Crystal, Case, Theory, Remark, ¹¹⁵In C_Q [MHz], Electric field gradient asymmetry parameter
underdense amorphous InGaZnO4 of density 4.75 g/cm³, "In atom (bonded to 5 O at 2.07 to 2.17 Å), quenched structure 8, no defects", r²SCAN, "such values missed their lab check, which had only other elements; a learned potential made the glass", -110, 0.74